Pd2LuSi2 (space group I4/mmm) was studied in r2SCAN meta-GGA, where its bulk resistivity at room temperature equals 15.4 uOhm cm.
Within r2SCAN meta-GGA, InCdMgY (space group F-43m) is found to have a bulk resistivity at room temperature of 21.1 uOhm cm.
Within r2SCAN meta-GGA, Sc2PtN2 (space group I4/mmm) is found to have a bulk resistivity at room temperature of 9.9 uOhm cm.
Within r2SCAN meta-GGA, NbScB4 (space group P6/mmm) is found to have a bulk resistivity at room temperature of 9.3 uOhm cm.